Simulation summary

formula, space group, system, theory, remark, result
gaseous GaMe(OMe)2, -, name: dimethoxo(methyl)gallium, binary-encounter-Bethe (BEB) theory on Hartree-Fock orbitals with an ωB97M-V threshold, this method missed its lab check, peak total electron-impact ionisation cross-section 14.2 Å²
α-Al2O3, R-3c, "Cl on O's site next to Cl on O's site, charge +1, spin 1/2, about C1 symmetry, nucleus: Al with 6 O at 1.93 to 2.01 Å, 2.63 Å from the atom with the most spin", r2SCAN on HSE06 geometries, this charge is never the stable one, ²⁷Al nuclear quadrupole coupling constant (NQCC) -4.03 MHz; Voronoi atomic spin population ρ 0.151 electrons